Calculated properties

Ge(001)-(2×1) with all other surface sites capped by H, reaction Si2H6(g) → SiH3* + SiH3* (dissociative adsorption) at the two atoms of one dimer (bare Ge and bare Ge), 2.56 nm² slab cell; r2SCAN+rVV10 (remark: not checked against measurements); adsorption energy before reaction (negative if bound) -0.43 eV; reaction energy (from the separated reactants to the product) -2.11 eV
splitting of surface-bound CH2OH into surface-bound CH2 and OH on the nitrogen-terminated (10-11) face of the epsilon phase of TaN; rev-vdW-DF2 (remark: not checked against measurements); reaction energy (each species adsorbed separately) -2.12 eV
reaction Ru(dmpd)2* + O* → Ru(dmpd)* + CH3C(CH2)CHC(CH3)CH2O* on Ru(0001), dmpd: 2,4-dimethylpentadienyl; r2SCAN+rVV10//rev-vdW-DF2 (remark: this method puts whole depositions too far uphill); reaction energy (each species adsorbed separately) -2.49 eV
Si DB with Si_2O backbonding near the HfSiO4/Si(001) interface, top interface HfSiO4/Si(001), no. 1, 0.7 Å on the Si side; DFT (r2SCAN) (remark: one site in one model; the same calculation in HSE06 failed its lab check); transition level above valence band of Si (+1/0) 0.05 eV
an O vacancy in amorphous In-Ga-Zn oxide (In:Ga:Zn = 2:3:1), Fermi level at the conduction band minimum, against ½O2; hybrid DFT (HSE06) (remark: a learned potential made the glass; not checked against measurements); standard deviation over sites of the formation energy (charge +2) 0.77 eV
gaseous IrF3(NH2), name: amidotrifluoroiridium; ωB97X-D3(BJ); Hirshfeld charge on the Ir atom 0.55 e; least positive Hirshfeld charge on one F atom -0.25 e; most positive Hirshfeld charge on one F atom -0.19 e; Hirshfeld charge on the amido ligand 0.08 e; Hirshfeld spin population on the Ir atom 1.96; lowest Hirshfeld spin population on one F atom 0.16
Mo(110) (clean surface), reaction benzaldehyde → C7H5O* + H* (by C-H scission), lateral cell area: 1.12 nm²; rev-vdW-DF2//r2SCAN+rVV10 (remark: not checked against measurements); reaction energy (from the separated reactants to the adsorbed products, with the surface annealed) -4.43 eV
single Ti adatom on 4% biaxially tensile-strained freestanding monolayer 2H-MoS2; hybrid DFT (HSE06) (remark: such sites, shapes and spins missed their lab check); net spin moment (charge +2) 2 μB; distance from the Ti atom to its nearest neighbour, S (charge +2) 2.45 Å; height of the Ti atom above the sheet's outer atomic plane (charge +2) 1.52 Å; Bader charge of the Ti atom (charge +2) 1.43 e; distance from the Ti atom to its nearest neighbour, S (charge +1) 2.44 Å; height of the Ti atom above the sheet's outer atomic plane (charge +1) 1.47 Å
fluorinated monoclinic HfO2(-111) surface (18.3 F/nm²), O atom (bonded to Ru; one of 3 alike) of intact adsorbed RuO4, θ = 0.76 nm⁻²; r2SCAN on r2SCAN+rVV10 geometries (remark: the surface is metastable, as it has a lower form; a bond of the surface opens; less sure, as electrons probably drifted into a level that the hole pulls down); Bader charge of O (with the core hole, counting its charge) -0.33 e; adsorbate's gain of Bader electrons with the core hole (which overstates the charge transfer) 0.32
M-phase (P21/c) Hf0.5Zr0.5O2 (001) film with 4 layers of metal ions and vacuum on both sides, alternating Hf and Zr planes, 2 O per surface per 27 Å² cell replaced by 2 F each; HSE06 on r2SCAN+rVV10 geometries (remark: not checked against measurements; the k-mesh can miss a band edge); electron affinity (from the bulk band edge, face with the higher vacuum level) 4.90 eV; electron affinity (from the bulk band edge, face with the lower vacuum level) 4.87 eV
tetragonal (P42/nmc) Hf0.5Zr0.5O2 doped with 6.25 at.% Ti (cation basis), epitaxially strained to the (001) plane of the polar phase at -3% biaxial strain, in its own lowest-energy orientation, single Hf15Zr15Ti2O64 SQS; DFT (LDA) (remark: not checked against measurements); shortest edge of the pseudocubic cell 4.827 Å; middle edge of the pseudocubic cell 5.030 Å; longest edge of the pseudocubic cell 5.180 Å
aqueous conversion of [TiO(HPO4)(H2O)4] (octahedral, singlet, ligand bound by 1 phosphoryl O, protonated at phosphoryl O) to [Ti(H2PO4)(OH)3(H2O)2] (octahedral, singlet, ligand bound by 1 phosphoryl O, protonated at phosphoryl O ×2), balanced by liquid water; ligand, in any protonation state: phosphate; ωB97M-V/SMD//B3LYP-D4 with 12 explicit outer waters and a learned potential's vibrations (remark: not checked against measurements; unsure by about 10 kJ/mol); standard Gibbs energy change at 25 °C 15.0 kJ/mol
amorphous Al2O3 with 7.2 F per nm², MoF6 adsorbed, 1.11 nm² cell; HSE06-D3(BJ)//r2SCAN+rVV10 (remark: not checked against measurements; a lower, reacted state exists; includes a rearrangement of the surface; one patch of a glass that a learned potential made; the slab has a lower form); molecular adsorption energy (negative if bound) -2.02 eV
zinc oxide (ZnO), Mo interstitial defect (Mo_i); hybrid DFT (HSE06) (remark: the guest may have taken a host atom's site; this charge state isn't settled); distance from the Mo atom to its nearest neighbour, O (charge +6) 1.78 Å; distance from the Mo atom to its nearest neighbour, O (charge +5) 1.80 Å; distance from the Mo atom to its nearest neighbour, O (charge +4) 1.87 Å
the aqueous equilibrium [Cu(C2H8N2)(H2O)]⁺ ⇌ [Cu(C2H8N2)(OH)] + H⁺, ligand, in any protonation state: ethylenediamine; ωB97M-V/SMD//B3LYP-D4 with 12 explicit outer waters plus a DLPNO-CCSD(T) correction found without them (remark: the same calculation in ωB97M-V/SMD missed its lab check; the method's mean absolute error on like measurements is 1.9 log units); pKa at 25 °C 7.1
Pt(111) (clean surface), reaction [C5H6O2]H* + MoO2Cl2 → [C5H6O2]MoOCl2(OH)* at a full inhibitor layer of acetylacetone (enol) (bound by Hacac → C5H7O2* + ½ H2; 2.4 per nm²), lateral cell area 1.67 nm², under 10 Pa of gas; transition-state theory on r2SCAN+rVV10 (remark: not checked against measurements; with estimated vibrations); log10 of the prefactor of the reaction from the adsorbed state in s⁻¹ (400 °C) 13.2; log10 of the rate constant of the reaction from the adsorbed state in s⁻¹ (400 °C) 8.3
AsH3 adsorbed on AlN(0001), with NH2 on three in four of the top Al atoms and NH3 on the rest, coverage 1.00 per nm², intact; r2SCAN+rVV10 (remark: the slab has an unscreened polarization field); deformation energy of the surface 0.00 eV; deformation energy of the adsorbate 0.00 eV; interaction energy of the deformed adsorbate and surface -0.23 eV; nonlocal dispersion term of the adsorption energy -0.13 eV; zero-point energy change on adsorption 0.03 eV; highest harmonic wavenumber of the adsorbate 2203 cm-1
F on O's site in amorphous In-Ga-Zn oxide (In:Ga:Zn = 3:1:1), at an O site originally bonded to Zn at 2.00 Å, Zn at 2.06 Å, In at 2.12 Å, In at 2.21 Å, Fermi level at the conduction band minimum, against ½F2 and ½O2; HISS (remark: a learned potential made the glass; not checked against measurements; one site in one model); formation energy (charge +1) -0.81 eV
α-quartz SiO2 [P3221], defect pair of a Ge atom occupying a Si lattice site and an O self-interstitial (Ge_Si–O_i), charge +1, spin 1/2, about C1 symmetry, nucleus: Ge with 4 O at 1.69 to 1.93 Å, part of the defect, 1.93 Å from the atom with the most spin; hybrid DFT (HSE06) (remark: the isotropic part lacks core polarization); isotropic ⁷³Ge hyperfine coupling a 3.01 MHz; axial ⁷³Ge hyperfine coupling b (A∥ = a + 2b) -0.10 MHz
bare Ir(111) following chlorine adsorption, 15.7 × 10¹⁴ cm⁻² Cl added, removal of one surface atom as IrCl3(g), lateral cell area of 0.76 nm²; rev-vdW-DF2//r2SCAN+rVV10 (remark: not checked against measurements; a rebuilt layer, which a real surface needn't reach; an upper bound); removal energy (at the easiest site found, with any ligands taken from the surface) 3.41 eV
adsorbed Ag monomer at a type-B step (triangular microfacet) on Cu(111); transition-state theory on RPBE with r2SCAN+rVV10's prefactor (remark: the same calculation in r2SCAN+rVV10 missed its lab check on barriers); rate per path of hopping along the step's foot (25 °C) 1.2e+08 s⁻¹; rate per path of hopping along the step's foot (100 °C) 8.1e+08 s⁻¹; rate per path of hopping along the step's foot (250 °C) 7.2e+09 s⁻¹; rate per path of hopping along the step's foot (400 °C) 2.4e+10 s⁻¹
an isolated pair of neutral B and Xe atoms, lowest electronic state found, relative to the separate atoms; scalar-relativistic LDA (remark: not checked against measurements); interaction energy (1.6 Å apart) 5.725 eV; interaction energy (1.8 Å apart) 2.431 eV; interaction energy (2 Å apart) 0.918 eV; interaction energy (2.2 Å apart) 0.213 eV; interaction energy (2.4 Å apart) -0.103 eV; interaction energy (2.6 Å apart) -0.224 eV
cristobalite-like GeSe2 [I-42d], B interstitial defect (B_i); r2SCAN+rVV10 (remark: the guest may have taken a host atom's site); distance from the B atom to its nearest neighbour, Se (charge +2) 2.03 Å; distance from the B atom to its nearest neighbour, Se (charge +1) 2.03 Å
single gas-phase pair of neutral He and Ca atoms, Φ = V/VC, with VC the bare-nucleus Coulomb repulsion, lowest electronic state found; scalar-relativistic r2SCAN (remark: not checked against measurements); screening function (2 Å apart) 0.00253; screening function (2.2 Å apart) 0.00199; screening function (2.4 Å apart) 0.00165; screening function (2.6 Å apart) 0.00137; screening function (2.8 Å apart) 0.00113; screening function (3 Å apart) 0.000903